Calculated properties

DFT-r2SCAN gives Ba4Bi3MnO12 (Im-3m) a main component V_zz of the EFG tensor at Ba of -6.36 ×10²¹ V/m², an asymmetry parameter of the electric field gradient at Ba of 0.00, an unsigned quadrupole coupling constant (QCC) of Ba of 36.3 MHz, a highest zero-field quadrupole resonance frequency of the Ba nuclei of 18.2 MHz, a main component V_zz of the EFG tensor at Bi of 12.1 ×10²¹ V/m² and an asymmetry parameter of the electric field gradient at Bi of 0.00.
DFT-r2SCAN gives PdNbB (Cmcm) a reflectivity at 450 nm of 54 %, a reflectivity at 550 nm of 58 %, a reflectivity at 633 nm of 56 % and a reflectivity at 650 nm of 56 %.
DFT-r2SCAN predicts that Gd2Pd2Pb (P4/mbm) has a Pb 6s orbital occupancy per atom of 1.5, an occupied Pb 6s band center relative to the Fermi level of -8.90 eV, a Pb 6p orbital occupancy per atom of 2.8 and an occupied Pb 6p band center relative to the Fermi level of -2.43 eV.
DFT-r2SCAN predicts that IrRuLa2B2N2 (P-4m2) has a main component V_zz of the EFG tensor at La of -7.45 ×10²¹ V/m², an asymmetry parameter of the electric field gradient at La of 0.05, an unsigned quadrupole coupling constant (QCC) of La of 37.1 MHz, a highest zero-field quadrupole resonance frequency of the La nuclei of 7.95 MHz, a main component V_zz of the EFG tensor at Ru of 14.3 ×10²¹ V/m² and an asymmetry parameter of the electric field gradient at Ru of 0.00.
DFT-r2SCAN gives Sr6PtAg5 (Cmmm) an unscreened Drude ħω_p of 4.84 eV, a minimum Drude plasma frequency over polarization directions of 4.71 eV, a lowest plasmon excitation energy of 7.53 eV, a plasmonic quality factor −ε_1/ε_2 at 633 nm of 0.02, a solar absorptance at zero transmittance of 41 % and a T_lum (film thickness 10 nm) of 38 %.
r2SCAN+rVV10 gives orthorhombic As a solar absorptance at zero transmittance of 59 %, a T_lum (film thickness 10 nm) of 32 %, a width of the photon-energy range with hyperbolic dispersion of 0.00 eV and an average imaginary part of the interband relative permittivity (800–2500 nm) of 2.5.
DFT-r2SCAN gives Ga3LaCa (Cmcm) a mean Bader atomic volume of calcium of 16.2 Å3, a mean Bader atomic volume of lanthanum of 24.2 Å3 and a mean Bader atomic volume of gallium of 28.0 Å3.
DFT-r2SCAN gives Y3AlO6 (R-3) a bulk elastic modulus of 164 GPa.